Calculated properties

DFT (r2SCAN) gives NbSi2 in P6222 (C40 structure, in shear on (0001) along [01-10], other stresses relaxed) a lowest q = 0 optic-mode frequency at shear strain γ = 19.7% (negative for an unstable mode) of 2.88 THz.

DFT (r2SCAN) gives IrO2 in P42/mnm (rutile-type structure, shear on (110) along [001], other stresses relaxed) (remark: past the first instability in r2SCAN) a lowest phonon frequency at 31.5% shear strain (small-supercell wavevectors, translational modes excluded, negative if imaginary) of 1.58 THz.

DFT (r2SCAN) gives PtAl2 in Fm-3m (CaF2-type lattice under a superposed hydrostatic pressure of 8 GPa, sheared in the (001) plane in the [110] direction, other stresses relaxed, referenced to the compressed state) a lowest phonon frequency at 7% shear strain (small-supercell wavevectors, translational modes excluded, negative if imaginary) of 1.09 THz.

DFT (r2SCAN) gives SiO2 in P41212 (α-cristobalite, shear on (011) along [100], other stresses relaxed) a lowest q = 0 optic-mode frequency at shear strain γ = 35% (negative for an unstable mode) of 3.15 THz, a lowest q = 0 optic-mode frequency at shear strain γ = 45.5% (negative for an unstable mode) of 2.70 THz and a lowest q = 0 optic-mode frequency at shear strain γ = 47.2% (negative for an unstable mode) of 2.45 THz.